r2SCAN+rVV10 run on Co3 Mn1 Se4 in I-42m finished: density = 5.25 g/cm³, energy above competing phases = 40 meV/atom, cohesive energy = 4.07 eV/atom
DFT (r2SCAN) run on AlB2-type YB2 finished: net moment = 0.00 μB per atom
r2SCAN+rVV10 run on Zn3O2Se in P21/c finished: density = 5.71 g/cm³, energy above competing phases = 61 meV/atom, cohesive energy = 3.57 eV/atom
DFT (r2SCAN) run on CoPd5Sb3 in Amm2 finished: net moment = 0.00 μB per atom
DFT (r2SCAN) run on B-phase VO2 finished: shear modulus = 65 GPa, Young's modulus = 173 GPa
r2SCAN+rVV10 run on MgAs2O6 in P-31m finished: calculated band gap = 4.07 eV
HSE06, with r2SCAN's spin-orbit correction run on Cu3 Ga2 In3 P2 S6 in Cm finished: calculated band gap in the cell = 1.60 eV
DFT (r2SCAN) run on B2 Be7 C3 in R3m finished: bulk modulus = 207 GPa
DFT (r2SCAN) run on La2 O5 Sr2 in C2/m finished: density = 5.55 g/cm³, energy above competing phases = 60 meV/atom, cohesive energy = 6.16 eV/atom
DFT (r2SCAN) run on MgCoC in P63/mmc finished: net moment = 0.00 μB per atom
r2SCAN+U run on KU2O6 in P4mm finished: bulk modulus = 148 GPa
r2SCAN+U run on F7 Mn2 in Cmmm finished: net moment = 0.00 μB per atom
DFT (r2SCAN) run on SrNi4ZnP3 in Cmcm finished: volume = 14.1 Å³ per atom
r2SCAN+U+rVV10 run on Mo1 O7 V2 in Fmmm finished: net moment = 0.00 μB per atom
the RPA on the spins' coupling (on r2SCAN+U's orbitals) run on Fe3O3(OH)3·H2O in P1 finished: lead of parallel spins by the RPA = -164 meV per magnetic atom
DFT (r2SCAN) run on Ca3 Hf2 O7 in Cmc2_1 finished: net moment = 0.00 μB per atom
DFT (r2SCAN) run on LiCa4B3N6 in Im-3m, (100) surface finished: surface energy = 1.33 J/m²
r2SCAN+rVV10 run on Bi1 Ga3 O6 in P2_1/c, without spin polarization finished: density = 7.64 g/cm³, cohesive energy = 4.77 eV/atom
DFT (r2SCAN) run on Dy2 Mo3 Si4 in P2_1/c finished: shear modulus = 106 GPa, Young's modulus = 263 GPa
r2SCAN+rVV10 run on LiMn2FeTe4 in I-42m finished: shear modulus = 10 GPa, Young's modulus = 28 GPa
diffusion Monte Carlo on cohesion (with LDA's fixed nodes) run on Mg3ZnO4 in I4/mmm finished: cohesive energy by diffusion Monte Carlo = 4.74 eV per atom
DFT (r2SCAN) run on B2 O6 Si1 Sr1 in P1 finished: net moment = 0.00 μB per atom
DFT (r2SCAN) run on Cr2 Mn1 Te4 V1 in P-1 finished: bulk modulus = 54 GPa
DFT (r2SCAN) run on W4Fe2Ge in Cmmm finished: energy of formation = 0.08 eV per atom
DFT (r2SCAN) run on Ti3Rh2 in I4/mmm finished: energy of formation = -0.71 eV per atom
DFT (r2SCAN) run on LiMg2V3Fe2Ir4 in P-3m1 finished: density = 11.23 g/cm³, energy above competing phases = 136 meV/atom, cohesive energy = 5.03 eV/atom, states at Fermi level = 0.471 per eV per atom
DFT (r2SCAN) run on N1 Ni9 in Cmmm finished: volume = 11.4 Å³ per atom
DFT (r2SCAN) run on Al4 Pd1 Pt1 in P4/mmm finished: energy of formation = -0.80 eV per atom
r2SCAN+rVV10 run on C6 Cl1 La2 N6 O6 Rb1 in P6_3/m finished: density = 3.77 g/cm³, energy above competing phases = -6 meV/atom, cohesive energy = 6.13 eV/atom
r2SCAN+rVV10 run on Al2 O5 Sn1 Zn1 in C2/m finished: energy of formation = -2.56 eV per atom
r2SCAN+rVV10 run on Nb2 Ta1 Te5 in C2/m, without spin polarization finished: energy of formation = -0.49 eV per atom
DFT (r2SCAN) run on Mo1 Ni4 P1 in P2_1/m finished: energy of formation = -0.28 eV per atom